DFT results

formula & symmetry & case & functional & result \\
\hline
cubic perovskite SrTiO3 & - & Re replacing Ti (Re_Ti) & r2SCAN & distance from the Re atom to its nearest neighbour, O (charge -3) 2.00 Å; displacement of the Re atom from the lattice site (charge -3) 0.00 Å \\
Zn2SnO4 & P4122 & Re on Zn's site, on the 4a site with 6 O neighbours at a mean 2.13 Å & r2SCAN & distance from the Re atom to its nearest neighbour, O (charge +4) 1.88 Å; displacement of the Re atom from the lattice site (charge +4) 0.00 Å; distance from the Re atom to its nearest neighbour, O (charge +3) 1.95 Å; displacement of the Re atom from the lattice site (charge +3) 0.03 Å; distance from the Re atom to its nearest neighbour, O (charge +2) 2.02 Å; displacement of the Re atom from the lattice site (charge +2) 0.08 Å \\
monoclinic ZrO2 & - & Re replacing Zr (Re_Zr) & r2SCAN & distance from the Re atom to its nearest neighbour, O (charge -3) 2.06 Å; displacement of the Re atom from the lattice site (charge -3) 0.71 Å \\
rhombohedral Pb2ZrTiO6 & No. 160 & Re replacing Zr (Re_Zr) & DD-RSH-CAM & distance from the Re atom to its nearest neighbour, O (charge -1) 1.98 Å; displacement of the Re atom from the lattice site (charge -1) 0.16 Å; distance from the Re atom to its nearest neighbour, O (charge -2) 2.02 Å; displacement of the Re atom from the lattice site (charge -2) 0.13 Å \\